crystal; symmetry; system; functional; remark; result
K2NiF4-type Ba₂ZrO₄; -; Au(Zr) defect, 1 out of 5; MACE-MPA-0+D3(BJ) (machine-learned potential); -; energy of substitution 10.87 eV
(112̄0) B1 Ga1 N2 surface; No. 156; thickness t = 8.6 Å; AM05; -; conduction band minimum below the vacuum level 2.82 eV
Ti4WIn3; P4/mmm; neutral In vacancy (13-fold site), 32-atom cell, from the pure elements; r²SCAN+SOC; doubtful: it includes the strain energy of another functional's geometry; defect formation enthalpy ΔHf 1.92 eV
Sc5Ru4Rh; P4/mmm; Nb substituting for Sc (site 2 of 3), 1 in 20; rMS-RPBEl; -; average DOS within approximately ±0.4 eV of the Fermi level 0.693 states/eV per atom